Calculated properties

HSE06 on r2SCAN geometries predicts that the recoil ejection of SiF from the surface of (2×1)-reconstructed Si(100) surface with one Cl per dimer atom, of which 6.8 per nm² are then replaced with F (outward momentum normal to the surface imparted to the entire SiF moiety, attached via 3 Si–Si bonds with its Si lying 1.51 Å beneath the topmost atom, 1.18 nm² simulation cell, 0 K) (remark: the same calculation in r2SCAN missed its lab check on differences between elements' cohesive energies) has a frozen-atom removal energy (to take neutral SiF far away with every atom frozen) of 6.29 eV.